Relaxed structures from a DFT study of interstitial Ag at the perfect screw dislocation in CdTe (F-43m)

They can include metastable forms and reference structures, such as a clean host or a free molecule. Learned potentials proposed many of the starting structures, and made any amorphous part.

The defect in the dipole's cell (AgCd288Te288), relaxed in r2SCAN:
577
Lattice="24.4714 -22.6404 2.3182 23.7863 22.6404 -2.3204 0 0 18.5481" pbc="T T T"
Cd 16.934 11.737 -0.854
Cd 33.029 11.849 -0.904
Cd 30.34 8.066 -0.781
Te 16.934 14.574 -0.809
Te 27.673 7.101 -0.655
Cd 22.297 7.978 -0.653
Te 22.305 10.817 -0.67
Te 30.352 10.901 -0.725
Cd 24.974 11.782 -0.628
Cd 19.602 15.514 -0.552
Te 24.968 14.618 -0.487
Cd 27.636 15.588 -0.529
Te 19.545 18.341 -0.246
Te 27.579 18.418 -0.248
Cd 22.205 19.317 -0.175
Te 2.28 -0.475 0.225
Cd 30.57 -3.249 0.347
Cd 45.151 0.419 0.324
Cd 4.938 0.506 0.279
Cd 14.46 -3.303 0.486
Te 42.486 -0.564 0.456
Te 10.301 -0.439 0.506
Te 4.896 3.333 0.547
Te 36.065 -4.14 0.598
Cd 7.562 4.288 0.749
Cd 39.765 4.204 0.791
Te 7.562 7.122 0.803
Cd 36.044 -6.982 0.915
Cd 37.042 0.399 0.946
Te 39.736 7.037 0.981
Te 37.089 3.241 1.079
Cd 10.247 8.024 1.079
Cd 12.913 11.81 1.132
Te 12.942 3.248 1.292
Te 15.603 7.025 1.341
Cd 34.362 8.063 1.273
Cd 11.918 -6.96 1.403
Cd 12.922 0.412 1.405
Te 34.367 10.895 1.398
Cd 15.624 4.183 1.534
Te 31.69 7.128 1.525
Cd 18.282 7.954 1.541
Te 18.286 10.791 1.47
Te 9.248 -7.952 1.605
Cd 31.664 4.297 1.601
Cd 20.956 11.743 1.646
Cd 28.997 11.827 1.609
Te 11.935 -4.126 1.723
Te 20.988 3.255 1.737
Te 23.652 7.058 1.672
Cd 26.32 8.024 1.667
Te 26.327 10.861 1.685
Cd 38.597 -3.312 1.803
Te 34.425 -0.445 1.825
Te 29.011 3.33 1.781
Cd 23.655 4.222 1.805
Te 20.952 14.579 1.761
Te 28.994 14.662 1.772
Cd 23.618 15.547 1.841
Te 18.356 -0.56 1.862
Cd 6.456 -3.238 1.972
Cd 21.016 0.422 1.992
Cd 29.052 0.503 2.048
Te 26.398 -0.476 2.096
Te 23.56 18.376 2.122
Cd 26.222 19.355 2.095
Te 23.889 -4.263 2.5
Cd 18.53 -3.343 2.529
Cd 26.55 -3.288 2.535
Te 46.52 -0.514 2.612
Te 6.283 -0.448 2.58
Cd 0.925 0.465 2.563
Te 31.941 -4.197 2.701
Cd 24.006 -18.417 2.833
Cd 23.953 -7.089 2.786
Te 15.876 -4.292 2.812
Cd 34.583 -3.193 2.779
Cd 41.084 0.36 2.82
Cd 8.93 0.532 2.829
Te 21.335 -19.389 2.903
Te 26.667 -11.779 2.949
Te 21.287 -8.056 2.857
Te 29.331 -7.982 2.863
Te 23.995 -15.582 2.962
Cd 26.667 -14.615 2.972
Cd 21.3 -10.888 2.981
Cd 29.339 -10.819 3.031
Cd 32.008 -7.038 3.005
Cd 18.632 -14.668 3.092
Te 18.625 -11.835 3.147
Cd 15.924 -7.111 3.108
Te 38.444 -0.667 3.126
Te 41.091 3.21 3.074
Te 8.916 3.355 3.078
Te 34.71 -11.774 3.248
Te 37.384 -7.987 3.272
Cd 38.391 8.014 3.322
Cd 35.721 4.224 3.426
Te 11.587 7.057 3.423
Cd 13.257 -10.803 3.508
Te 35.719 7.064 3.546
Te 14.253 10.834 3.477
Cd 11.591 4.214 3.576
Cd 14.264 7.992 3.636
Te 13.255 -7.966 3.679
Cd 33.028 11.852 3.743
Cd 40.055 -7.134 3.821
Te 14.31 -0.653 3.85
Cd 16.939 11.716 3.78
Te 16.948 14.551 3.816
Te 16.957 3.211 3.88
Te 33.047 3.356 3.891
Te 19.625 7.017 3.877
Cd 30.341 8.065 3.857
Te 30.351 10.901 3.915
Cd 7.884 -7.026 3.951
Cd 19.626 4.177 4.036
Te 27.673 7.102 3.984
Cd 22.295 7.978 3.983
Te 22.303 10.817 3.968
Cd 24.972 11.783 4.008
Te 40.016 -4.309 4.102
Cd 16.955 0.363 4.133
Cd 33.047 0.532 4.136
Te 25.007 3.295 4.138
Cd 27.668 4.268 4.098
Cd 19.608 15.509 4.084
Cd 27.635 15.589 4.108
Cd 10.466 -3.178 4.169
Te 24.966 14.619 4.151
Te 7.82 -4.188 4.254
Te 22.386 -0.51 4.341
Cd 42.669 -3.353 4.406
Te 30.407 -0.453 4.379
Cd 25.046 0.465 4.395
Te 19.559 18.336 4.385
Te 27.578 18.419 4.391
Cd 22.217 19.316 4.459
Cd 22.539 -3.319 4.801
Te 19.882 -4.296 4.862
Te 27.912 -4.224 4.879
Te 2.28 -0.474 4.86
Cd 4.937 0.507 4.915
Cd 30.573 -3.246 4.982
Cd 45.153 0.418 4.958
Te 25.355 -19.346 5.139
Te 25.304 -8.02 5.115
Cd 14.459 -3.302 5.123
Te 42.49 -0.568 5.085
Te 10.301 -0.44 5.143
Cd 19.977 -18.46 5.239
Cd 28.022 -18.374 5.187
Cd 19.941 -7.119 5.173
Cd 27.972 -7.055 5.163
Te 36.058 -4.149 5.219
Te 4.896 3.334 5.185
Te 28.016 -15.54 5.293
Cd 22.645 -14.656 5.286
Te 22.645 -11.82 5.297
Cd 25.316 -10.855 5.261
Te 33.373 -7.966 5.35
Te 19.972 -15.622 5.392
Cd 30.688 -14.583 5.429
Te 30.692 -11.745 5.363
Te 17.274 -8.062 5.417
Cd 39.765 4.198 5.415
Cd 7.562 4.287 5.386
Te 7.562 7.122 5.442
Cd 17.279 -10.893 5.476
Cd 33.374 -10.81 5.544
Cd 36.046 -6.99 5.549
Cd 37.052 0.397 5.56
Te 39.737 7.033 5.61
Te 37.088 3.237 5.696
Cd 10.247 8.022 5.717
Te 14.596 -11.791 5.795
Cd 12.912 11.807 5.768
Te 12.942 3.248 5.929
Cd 34.377 8.034 5.89
Cd 11.918 -6.959 6.042
Cd 12.922 0.412 6.042
Te 15.603 7.026 5.979
Te 34.371 10.872 6.031
Te 18.282 10.795 6.118
Te 9.247 -7.95 6.246
Cd 15.624 4.184 6.171
Cd 31.687 4.291 6.219
Te 31.696 7.123 6.161
Cd 18.281 7.957 6.183
Cd 28.994 11.829 6.245
Te 23.649 7.058 6.309
Cd 26.316 8.027 6.302
Te 26.324 10.863 6.322
Cd 20.955 11.741 6.284
Te 11.935 -4.126 6.361
Cd 38.583 -3.328 6.411
Te 20.985 3.254 6.374
Te 29.027 3.332 6.415
Cd 23.651 4.223 6.443
Te 20.95 14.578 6.402
Te 28.992 14.664 6.409
Te 18.354 -0.561 6.499
Te 34.432 -0.44 6.453
Cd 23.616 15.546 6.48
Cd 6.455 -3.238 6.609
Cd 21.013 0.422 6.629
Te 26.407 -0.473 6.733
Cd 29.062 0.504 6.682
Cd 26.221 19.354 6.734
Te 23.557 18.375 6.764
Te 23.893 -4.261 7.138
Cd 18.529 -3.345 7.165
Cd 26.554 -3.286 7.173
Te 46.523 -0.515 7.247
Te 6.283 -0.447 7.216
Cd 0.928 0.465 7.199
Te 31.939 -4.198 7.339
Cd 23.954 -7.088 7.423
Te 15.875 -4.295 7.449
Cd 34.576 -3.185 7.388
Cd 41.092 0.354 7.442
Te 21.336 -19.389 7.536
Cd 24.006 -18.417 7.467
Te 21.288 -8.055 7.494
Te 29.331 -7.982 7.499
Cd 8.93 0.532 7.466
Te 23.995 -15.582 7.598
Cd 26.667 -14.615 7.609
Te 26.666 -11.778 7.586
Cd 21.299 -10.888 7.616
Cd 32.008 -7.041 7.64
Cd 18.63 -14.67 7.72
Cd 29.339 -10.819 7.667
Cd 15.923 -7.114 7.744
Te 38.453 -0.684 7.745
Te 41.095 3.203 7.701
Te 8.917 3.356 7.716
Te 18.625 -11.837 7.783
Te 34.709 -11.776 7.886
Te 37.383 -7.99 7.91
Cd 38.401 8.014 7.946
Cd 35.684 4.235 7.988
Cd 13.254 -10.808 8.14
Te 11.588 7.059 8.061
Te 14.252 10.838 8.116
Cd 11.592 4.216 8.214
Te 35.727 7.061 8.187
Te 13.254 -7.971 8.316
Cd 14.265 7.996 8.274
Cd 40.068 -7.174 8.442
Cd 16.935 11.73 8.426
Cd 33.028 11.85 8.366
Te 14.31 -0.654 8.487
Te 16.956 3.211 8.518
Te 33.047 3.345 8.531
Te 19.625 7.017 8.516
Cd 30.338 8.067 8.484
Te 30.351 10.902 8.548
Te 16.932 14.569 8.474
Cd 7.881 -7.022 8.589
Te 27.671 7.103 8.618
Cd 22.295 7.979 8.621
Te 22.303 10.817 8.606
Cd 24.972 11.784 8.646
Te 40.056 -4.344 8.674
Cd 19.624 4.178 8.674
Cd 27.671 4.269 8.725
Cd 19.603 15.503 8.724
Cd 27.634 15.59 8.745
Cd 10.466 -3.176 8.806
Cd 16.954 0.363 8.771
Cd 33.064 0.517 8.773
Te 25.009 3.296 8.771
Te 24.966 14.619 8.789
Te 7.82 -4.185 8.892
Cd 42.696 -3.359 9.04
Te 22.387 -0.51 8.976
Te 30.417 -0.451 9.017
Cd 25.046 0.467 9.028
Te 19.548 18.333 9.034
Te 27.578 18.419 9.029
Cd 22.21 19.311 9.102
Cd 22.54 -3.319 9.437
Te 19.882 -4.296 9.499
Te 27.917 -4.223 9.516
Te 2.28 -0.474 9.497
Cd 30.579 -3.244 9.623
Cd 45.162 0.409 9.596
Cd 4.938 0.507 9.552
Te 42.494 -0.573 9.711
Te 25.353 -19.345 9.777
Cd 28.021 -18.374 9.825
Te 25.305 -8.019 9.752
Cd 19.941 -7.118 9.809
Cd 27.974 -7.054 9.8
Cd 14.459 -3.303 9.76
Te 10.301 -0.439 9.78
Te 4.896 3.334 9.822
Cd 19.978 -18.455 9.864
Te 28.014 -15.539 9.93
Cd 22.647 -14.656 9.921
Te 22.645 -11.82 9.933
Cd 25.316 -10.854 9.898
Te 36.044 -4.148 9.864
Te 19.972 -15.62 10.025
Te 30.691 -11.745 10
Te 33.369 -7.966 9.987
Cd 39.763 4.211 10.017
Cd 7.562 4.289 10.024
Cd 30.687 -14.583 10.066
Cd 17.278 -10.893 10.111
Te 17.274 -8.062 10.054
Te 7.563 7.124 10.079
Cd 33.373 -10.811 10.181
Cd 36.041 -6.995 10.186
Cd 37.074 0.291 10.179
Te 39.733 7.036 10.247
Te 37.072 3.206 10.317
Te 14.596 -11.792 10.43
Cd 10.248 8.026 10.355
Cd 12.914 11.816 10.407
Cd 34.362 8.049 10.513
Te 12.942 3.249 10.566
Te 15.603 7.027 10.617
Cd 11.918 -6.96 10.676
Cd 12.922 0.413 10.679
Te 34.368 10.883 10.662
Cd 15.624 4.185 10.809
Cd 31.678 4.3 10.849
Te 31.689 7.129 10.793
Cd 18.281 7.959 10.82
Te 18.282 10.798 10.756
Te 9.247 -7.952 10.879
Te 23.65 7.058 10.945
Cd 26.317 8.027 10.938
Cd 20.956 11.743 10.923
Cd 28.996 11.829 10.88
Te 11.935 -4.127 10.997
Cd 38.617 -3.531 10.993
Te 20.987 3.255 11.011
Te 29.023 3.333 11.047
Te 26.326 10.863 10.959
Te 20.949 14.579 11.041
Te 28.993 14.664 11.046
Te 18.355 -0.56 11.136
Te 34.447 -0.454 11.094
Cd 23.652 4.223 11.078
Cd 23.616 15.546 11.118
Cd 6.455 -3.236 11.247
Cd 21.014 0.422 11.265
Cd 29.057 0.506 11.312
Te 26.404 -0.474 11.367
Te 23.555 18.374 11.404
Cd 26.219 19.353 11.372
Te 23.893 -4.262 11.774
Cd 18.53 -3.344 11.802
Cd 26.554 -3.287 11.809
Cd 0.93 0.464 11.837
Te 46.524 -0.518 11.886
Te 6.283 -0.446 11.854
Te 31.954 -4.193 11.975
Cd 24.003 -18.418 12.105
Te 21.288 -8.056 12.131
Te 29.333 -7.98 12.137
Cd 23.954 -7.089 12.059
Te 15.875 -4.294 12.085
Cd 34.602 -3.194 12.078
Cd 41.126 0.301 12.086
Cd 8.931 0.533 12.103
Te 21.328 -19.394 12.167
Te 23.992 -15.583 12.236
Cd 26.665 -14.615 12.246
Te 26.666 -11.779 12.223
Cd 18.629 -14.67 12.348
Cd 21.299 -10.888 12.253
Cd 29.339 -10.818 12.305
Cd 32.01 -7.035 12.281
Te 41.085 3.205 12.341
Te 18.624 -11.838 12.419
Cd 15.923 -7.112 12.379
Te 8.918 3.357 12.353
Te 34.711 -11.771 12.524
Te 37.382 -7.979 12.549
Te 38.456 -0.721 12.476
Cd 38.396 8.027 12.582
Cd 35.678 4.261 12.673
Te 11.589 7.061 12.697
Cd 13.255 -10.805 12.773
Ag 38.306 2.073 12.78
Te 35.719 7.087 12.805
Te 14.253 10.842 12.753
Cd 11.592 4.217 12.851
Cd 14.265 7.999 12.911
Te 13.255 -7.969 12.951
Cd 33.029 11.852 13.004
Cd 40.052 -7.119 13.097
Te 14.31 -0.653 13.123
Cd 30.336 8.069 13.122
Cd 16.932 11.744 13.059
Te 16.93 14.584 13.106
Cd 7.883 -7.024 13.223
Te 16.957 3.211 13.154
Te 33.038 3.349 13.155
Te 19.626 7.018 13.152
Te 22.304 10.817 13.244
Te 30.352 10.903 13.185
Cd 19.626 4.178 13.311
Te 27.671 7.102 13.255
Cd 22.296 7.979 13.258
Cd 24.974 11.783 13.283
Te 39.995 -4.279 13.375
Cd 10.466 -3.177 13.443
Cd 16.955 0.363 13.407
Cd 33.049 0.524 13.395
Te 25.007 3.295 13.407
Cd 27.668 4.268 13.36
Te 24.967 14.618 13.426
Cd 19.602 15.513 13.361
Cd 27.635 15.589 13.382
Te 7.82 -4.186 13.528
Te 22.387 -0.51 13.613
Te 30.409 -0.454 13.646
Cd 42.671 -3.349 13.677
Cd 25.046 0.466 13.664
Te 19.539 18.34 13.667
Te 27.578 18.419 13.666
Cd 22.202 19.314 13.739
Te 19.882 -4.295 14.135
Cd 22.54 -3.319 14.073
Te 2.28 -0.475 14.136
Te 27.917 -4.223 14.152
Cd 45.164 0.407 14.235
Cd 4.938 0.507 14.19
Cd 30.579 -3.248 14.254
Te 25.351 -19.346 14.413
Te 25.305 -8.02 14.389
Cd 19.942 -7.117 14.446
Cd 27.973 -7.054 14.437
Cd 14.46 -3.303 14.397
Te 42.496 -0.567 14.379
Te 10.301 -0.439 14.417
Cd 20.044 -18.436 14.517
Cd 28.02 -18.374 14.461
Cd 25.316 -10.855 14.535
Te 36.055 -4.139 14.514
Te 4.896 3.334 14.458
Te 28.014 -15.539 14.567
Cd 22.645 -14.656 14.559
Te 22.644 -11.82 14.57
Te 30.692 -11.744 14.637
Te 33.373 -7.962 14.625
Te 19.962 -15.612 14.664
Cd 30.688 -14.582 14.703
Cd 17.281 -10.89 14.748
Te 17.274 -8.059 14.69
Cd 39.794 4.25 14.737
Cd 7.562 4.289 14.66
Te 7.562 7.123 14.715
Cd 33.373 -10.806 14.819
Cd 36.045 -6.984 14.829
Te 39.74 7.069 14.882
Cd 36.968 0.511 14.994
Te 37.044 3.381 15.037
Cd 10.248 8.026 14.991
Cd 12.913 11.815 15.044
Te 14.596 -11.783 15.066
Cd 34.359 8.048 15.146
Te 12.943 3.249 15.203
Cd 11.919 -6.96 15.313
Cd 12.922 0.413 15.316
Te 15.604 7.027 15.252
Te 34.368 10.883 15.3
Cd 15.625 4.185 15.445
Te 31.688 7.129 15.43
Te 18.281 10.801 15.386
Te 9.247 -7.951 15.515
Cd 31.673 4.302 15.477
Cd 18.281 7.963 15.455
Cd 28.997 11.828 15.518
Te 11.935 -4.126 15.633
Te 20.988 3.253 15.647
Te 23.652 7.057 15.583
Cd 26.319 8.025 15.576
Te 26.328 10.861 15.596
Cd 20.955 11.745 15.559
Cd 38.566 -3.29 15.717
Te 34.39 -0.453 15.735
Te 29.019 3.331 15.682
Cd 23.654 4.222 15.716
Te 20.949 14.581 15.676
Te 28.994 14.663 15.682
Te 18.355 -0.56 15.773
Cd 23.616 15.547 15.754
Cd 6.455 -3.238 15.883
Cd 21.015 0.421 15.902
Cd 29.059 0.504 15.948
Te 26.404 -0.474 16.003
Te 23.554 18.375 16.038
Cd 26.217 19.353 16.008
Te 23.893 -4.26 16.41
Cd 18.53 -3.344 16.439
Cd 26.554 -3.286 16.445
Te 46.522 -0.517 16.528
Te 6.283 -0.448 16.491
Cd 0.928 0.464 16.476
Te 31.944 -4.192 16.614
Cd 24.005 -18.418 16.744
Cd 23.956 -7.087 16.696
Te 15.875 -4.293 16.722
Cd 34.595 -3.207 16.719
Cd 41.088 0.361 16.739
Cd 8.931 0.532 16.74
Te 21.331 -19.398 16.823
Te 21.289 -8.051 16.768
Te 29.332 -7.981 16.774
Te 23.991 -15.584 16.872
Cd 26.664 -14.616 16.882
Te 26.666 -11.779 16.859
Cd 21.305 -10.883 16.892
Cd 29.339 -10.818 16.942
Cd 32.008 -7.035 16.918
Cd 18.643 -14.655 17.007
Cd 15.924 -7.112 17.017
Te 41.095 3.21 16.995
Te 8.917 3.356 16.989
Te 18.628 -11.825 17.058
Te 38.44 -0.649 17.05
Te 34.71 -11.772 17.16
Te 37.383 -7.981 17.187
Cd 38.41 8.025 17.241
Te 11.588 7.059 17.334
Cd 13.255 -10.804 17.415
Te 14.253 10.838 17.388
Cd 11.592 4.216 17.487
Cd 35.611 4.319 17.509
Te 35.712 7.126 17.461
Cd 14.265 7.996 17.547
Te 13.255 -7.968 17.589
Cd 40.051 -7.115 17.736
Te 14.31 -0.653 17.76
Te 16.958 3.211 17.791
Te 32.989 3.341 17.806
Te 19.627 7.016 17.785
Cd 7.884 -7.024 17.861
Cd 19.627 4.176 17.946
Te 40.003 -4.287 18.011
Cd 16.956 0.363 18.045
Te 25.009 3.295 18.045
Cd 27.672 4.267 18
Cd 10.467 -3.177 18.079
Cd 33.037 0.511 18.064
Te 7.821 -4.187 18.164
Cd 42.663 -3.349 18.32
Te 22.387 -0.51 18.25
Te 30.393 -0.457 18.291
Cd 25.047 0.466 18.302
Cd 22.54 -3.318 18.711
Te 19.882 -4.294 18.772
Te 27.91 -4.226 18.79
Te 25.304 -8.021 19.026
Te 25.354 -19.347 19.051
Cd 28.021 -18.374 19.098
Cd 19.943 -7.116 19.083
Cd 27.972 -7.057 19.074
Cd 19.981 -18.451 19.16
Te 28.014 -15.539 19.203
Cd 22.649 -14.655 19.199
Te 22.646 -11.82 19.208
Cd 25.317 -10.855 19.173
Te 19.973 -15.617 19.306
Cd 30.687 -14.582 19.339
Te 30.692 -11.744 19.274
Te 17.275 -8.057 19.328
Te 33.373 -7.963 19.261
Cd 17.281 -10.887 19.389
Cd 33.373 -10.807 19.455
Te 14.597 -11.781 19.706
